r²SCAN predicts that Ar<sub>i</sub> in hexagonal CW in P-6m2 (alternative low-energy site, Ar kicks out a host C atom and occupies its site, coordinated by 6 W and 3 C, 0.43 Å from the nearest ideal C position, with host C displaced off-lattice) has a vibrational energy ħω of Ar in the fixed host (lowest of three modes) of 29 meV, a vibrational energy ħω of Ar in the fixed host (middle of three modes) of 53 meV and a vibrational energy ħω of Ar in the fixed host (highest of three modes) of 65 meV.